Simulation summary

1. ordered CdSe<sub>0.75</sub>S<sub>0.25</sub> (No. 215): WC max. Γ phonon freq. (computed cell) 275.3 cm⁻¹